First-principles data

Crystal	Space group	Functional	Computed minimum direct energy gap [eV]	Bandgap calculated with spin–orbit coupling (SOC) [eV]
Cs3 Li2 Mg1 P1 S1 Se1	Pmn2₁	hybrid DFT (HSE06)	2.44	2.42